Zn3Se2Te (P3m1); GGA-PBEsol; energy of formation: -0.6 eV/atom
thorium arsenide Th3As4 (R-3m); optB86b-vdW; energy of formation: -1.1 eV/atom
TiMoS2Te2 (P3m1); rev-vdW-DF2 (remark: doubtful: it includes the strain energy of another functional's geometry); energy of formation: -0.8 eV/atom
Zn7S4TeSe2 (Cm); r²SCAN+SOC (remark: doubtful: it includes the strain energy of another functional's geometry); energy of formation: -0.9 eV/atom